| formula | space group | functional | calculated smallest direct gap [eV] |
|---|---|---|---|
| BSb | P42/mnm | SOGGA11-X | 2.987 |